First-principles data

| Compound | Space group | Case | Theory | Remark | Result | experiment |
|---|---|---|---|---|---|---|
| VAsO4 | No. 60 | - | DFT (r2SCAN) | - | enthalpy of formation -1.8 eV/atom | - |
| In7Ga8Al16MoO48 | No. 5 | - | DFT (r2SCAN) | - | G-modulus 67 GPa; E-modulus 170 GPa | - |
| As2Te2S | P21/c | - | r2SCAN+rVV10 | - | G-modulus 15 GPa; E-modulus 36 GPa | - |
| KSn(SO4)F | No. 2 | - | r2SCAN+rVV10, averaged at 300 K | - | average effective mass of holes 1.28 m_e | - |
| ZrNi3Ge2 | No. 12 | - | DFT (r2SCAN) | the magnetic order is undecided | maximum local magnetic moment 0.24 μB; magnetisation μ0M 0.00 T; magnitude of the spin polarisation P at the Fermi energy 0.00 %; magnetic energy difference ΔE = E_other − EFM (lowest-energy other order) -2 meV per magnetic atom | - |
| SbAsS3 | No. 62 | Cd at the As position | r2SCAN+rVV10, against HSE06's band edges | - | donor level below the CBM 1.57 eV; acceptor level above the VBM 0.33 eV; deepest defect transition level, from the nearer of the VBM and CBM 0.33 eV | - |
| YBiO4 | No. 13 | - | DFT (r2SCAN) | - | G-modulus 42 GPa; E-modulus 115 GPa | - |
| NaHoO2 | No. 15 | - | hybrid DFT (HSE06) | 4f levels left out | calculated electronic band gap 6.0 eV | - |
| TiTa2W8 | C2/m | - | DFT (r2SCAN) | - | G-modulus 109 GPa; E-modulus 290 GPa | - |
| BaZn2Si2O7 | No. 63 | - | r2SCAN+U, at the ground state's structure | - | estimated depth of the Ce³⁺ 5d level below the conduction band edge 0.08 eV | - |
| cadmium thiogallate (CdGa2S4) | - | - | DFT (r2SCAN) | - | energy of the self-trapped hole level above the valence band maximum 0.97 eV; self-trapping energy EST of a hole 0.20 eV | - |
| FeV2Se5 | P-1 | - | r2SCAN+rVV10 | - | mean atomic volume 20 Å^3/atom | - |
| Y6Al3O | Cmc21 | - | DFT (r2SCAN) | - | G-modulus 29 GPa; E-modulus 74 GPa | - |
| copper zinc silicon selenide | No. 121 | - | r2SCAN+rVV10 | - | magnetic moment 0.0 μB/atom | - |
| Li8Cd | I4/mmm | (301) surface | DFT (r2SCAN) | - | E_vac − EF 3.4 eV | - |
| Nd2Ta2O7Cl2 | C2/m | - | DFT (r2SCAN) | - | enthalpy of formation -3.3 eV/atom | - |
| NbGeSb | P4/nmm | - | DFT (r2SCAN) | - | magnetic moment 0.0 μB/atom | - |
| Sc12Ni5Al | Immm | (111) surface, no spin | DFT (r2SCAN) | - | surface energy σ 1.5 J/m2 | - |
| Pd5InAl2 | No. 139 | - | DFT (r2SCAN) | - | mean atomic volume 15 Å^3/atom | - |
| TaRu5(10-10) | No. 189 | - | DFT (r2SCAN) | - | surface energy σ 3.1 J/m2 | - |
| BiGa7Nb8O32 | Cm | (010) surface | DFT (r2SCAN) | - | surface energy σ 1.1 J/m2 | - |
| Cu3Al2 | R-3m | - | DFT (r2SCAN) | - | mean formation energy of a set of vacancies 0.06 eV | - |
| UPd2Si2 | I4/mmm | (112) surface | DFT (r2SCAN) | - | surface energy σ 1.4 J/m2 | - |
| neodymium gallate | No. 62 | - | DFT (r2SCAN) | no self-trapped carrier was found | EST (electron) 0.00 eV | - |
| Ti3AlC4 | No. 221 | dilute-limit Sb incorporation | DFT (r2SCAN) | - | ΔH_sol(Sb) 1.85 eV; enthalpy of solution of Sb at saturation 2.01 eV; misfit volume of Sb 6.0 Å³ | - |
| YTaN2 | No. 62 | - | hybrid DFT (HSE06) | - | calculated electronic band gap 0.0 eV | - |
| Gd3Sc2Al3O12 | No. 230 | - | DFT (r2SCAN) | - | mass density 5.78 g/cm³; energy above the convex hull of competing phases -13 meV per atom; cohesive energy (E_coh) 6.91 eV/atom | density 5.822 g/cm³ (single crystal) |
| Th5Cu6 | No. 65 | - | DFT (r2SCAN) | - | bulk modulus K 82 GPa | - |
| Mg7Au2In(1 1 8) | No. 139 | - | DFT (r2SCAN) | - | surface energy σ 0.9 J/m2 | - |
| Gd3BiO4Br4 | No. 38 | - | hybrid DFT (HSE06) | - | calculated electronic band gap 4.9 eV | - |
| AlV2O4 | No. 227 | - | DFT (r2SCAN) | - | enthalpy of formation -2.8 eV/atom | - |
| Nb2V2C3 | No. 12 | dilute-limit Zr incorporation | DFT (r2SCAN) | - | ΔH_sol(Zr) -0.88 eV; enthalpy of solution of Zr at saturation 0.18 eV; misfit volume of Zr 2.8 Å³ | - |